Computed values

[MACE-MPA-0+D3(BJ) (machine-learned potential)] rhombohedral CaMgP2Te6 in R3, no. 146: G_VRH = 13.26 GPa, polycrystalline Young's modulus (Hill) = 33.66 GPa, C11 = 53.89 GPa, C12 = 18.94 GPa, C13 = 13.88 GPa, C33 = 29.08 GPa
[PET-OMat-S (machine-learned potential)] tetragonal SrNi2Si2N in I4/mmm, no. 139: G_VRH = 55.17 GPa, polycrystalline Young's modulus (Hill) = 144.0 GPa, C11 = 175.2 GPa, C12 = 70.91 GPa, C13 = 92.73 GPa, C33 = 285.1 GPa
[rigid-ion Morse (force field)] cubic Sr6ZrO8 in Fm-3m, no. 225: G_VRH = 40.35 GPa, polycrystalline Young's modulus (Hill) = 101.7 GPa, C11 = 139.9 GPa, C12 = 36.23 GPa, C44 = 34.10 GPa, isotropic Poisson ratio (VRH) = 0.261
[PET-OMat-S (machine-learned potential)] hexagonal RhZn2Ga in P63/mmc, no. 194: G_VRH = 36.42 GPa, polycrystalline Young's modulus (Hill) = 98.44 GPa, C11 = 177.6 GPa, C12 = 110.7 GPa, C13 = 71.66 GPa, C33 = 147.2 GPa
[PET-MAD-S 1.6 (machine-learned potential)] tetragonal HfPd4Au4 in I4/mmm, no. 139: G_VRH = 46.05 GPa, polycrystalline Young's modulus (Hill) = 124.2 GPa, C11 = 191.5 GPa, C12 = 95.46 GPa, C13 = 116.7 GPa, C33 = 185.9 GPa
[MACE-MPA-0 (machine-learned potential)] hexagonal BaCaAs2 in P-6m2, no. 187: G_VRH = 20.74 GPa, polycrystalline Young's modulus (Hill) = 52.08 GPa, C11 = 62.69 GPa, C12 = 30.40 GPa, C13 = 14.91 GPa, C33 = 73.70 GPa
[PBE0] half-Heusler TiNiGe: G_VRH = 96.29 GPa, polycrystalline Young's modulus (Hill) = 242.1 GPa, C11 = 273.7 GPa, C12 = 112.5 GPa, C44 = 108.5 GPa, isotropic Poisson ratio (VRH) = 0.257
[SevenNet-l3i5 (machine-learned potential)] LaSeO in Cmce: G_VRH = 32.06 GPa, polycrystalline Young's modulus (Hill) = 83.97 GPa, maximum zone-centre vibrational frequency of the computational cell = 450.4 1/cm, isotropic Poisson ratio (VRH) = 0.309, longitudinal sound velocity vl (polycrystalline) = 4.348 km/s, S-wave velocity of the polycrystalline material = 2.284 km/s